{"compound": "CuAg2AsSe4", "space_group": "I-4", "method": "DFT-HSE06", "theoretical band gap [eV]": 0.41}
{"compound": "SrLa3MgAlO8", "space_group": "Amm2", "method": "DFT-HSE06", "theoretical band gap [eV]": 4.20}
{"compound": "ZrNbP", "space_group": "Pnma", "method": "DFT-r2SCAN", "theoretical band gap [eV]": 0.00}
{"compound": "Fe4Li8O11", "space_group": "P1", "method": "DFT-HSE06", "theoretical band gap [eV]": 2.11}
{"compound": "ScGeSe3", "space_group": "R-3", "method": "HSE06+D3", "theoretical band gap [eV]": 1.76}
{"compound": "Sc2RbF7", "space_group": "Cmmm", "method": "r²SCAN+rVV10", "theoretical band gap [eV]": 6.53}
{"compound": "NaCd2InTe4", "space_group": "I-42m", "method": "DD-r²SCANH with spin-orbit coupling", "theoretical band gap [eV]": 1.89}
{"compound": "ordered Mg0.8Cd0.2Se", "space_group": "R3m", "method": "DFT-HSE06", "theoretical band gap [eV]": 2.64}
{"compound": "GaLaSe2", "space_group": "R-3m", "method": "DFT-HSE06", "theoretical band gap [eV]": 1.39}
{"compound": "HfPt2Si", "space_group": "Cmcm", "method": "DFT-r2SCAN", "theoretical band gap [eV]": 0.00}
{"compound": "antiperovskite InTi3N", "method": "DFT-r2SCAN", "theoretical band gap [eV]": 0.00}
{"compound": "coesite (silica)", "method": "DFT-HSE06", "theoretical band gap [eV]": 7.71, "lab value": "SiO2 (quartz, P3121): band gap 9.0 eV (approximate)"}
{"compound": "OsMn4V5", "space_group": "P4/mmm", "method": "DFT-r2SCAN", "theoretical band gap [eV]": 0.00}
{"compound": "BiInO3", "space_group": "Pna21", "method": "DFT-HSE06", "theoretical band gap [eV]": 4.18}
{"compound": "Na2Sb2C2O4F6", "space_group": "C2/c", "method": "DFT-HSE06", "theoretical band gap [eV]": 4.63}
{"compound": "Cu2Rb2Cl5", "space_group": "Ima2", "method": "DFT-HSE06", "theoretical band gap [eV]": 0.00}